With r2SCAN+rVV10, we obtain for the reaction Ga-O + HBr → Ga-Br + H-O of one molecule with one Ga-O bond in amorphous InGaZnO4 (at one 1.84 Å bond picked as typical, with the attacked Ga bonded to 4 O, and the leaving O to 2 Ga and 1 Zn at angles of 118° and 122° to the bond, in the product) (remark: a learned potential made the glass; other bonds change too; the molecule falls apart with no barrier; the attacked bond doesn't fully break) a distance between the attacked Ga and the leaving O of 1.98 Å, a Ga–Br distance (attacked atom to the molecule's Br) of 2.50 Å, a r(Br_mol···H_transferred) of 3.10 Å and a d(O_leaving–H_transferred) of 0.98 Å.